First-principles data

Formula	Symmetry	Method	Formation energy from the elements [eV atom⁻¹]
CsSrSbBr6	P312	PET-MAD-S 1.6 (machine-learned potential)	-1.70